Calculations on PbSnS2 in P-1, triclinic with rev-vdW-DF2 yield a total-energy difference E − E(ordered Pmc21) of 2.832 meV atom⁻¹.